{"compound": "wurtzite GaN", "space_group": "P63mc", "system": "O on N's site next to S on N's site, net spin 1 μB at charge +1 and 0 μB at charge 0", "method": "HSE06", "remark": "one charge is never the lowest (negative U); the pair isn't bound at some charges; such energies were too low in their lab check", "vertical excitation energy from the defect level to the CBM, initial charge state 0 [eV]": 1.59, "vertical emission energy for radiative hole capture at charge state 0 [eV]": 1.62}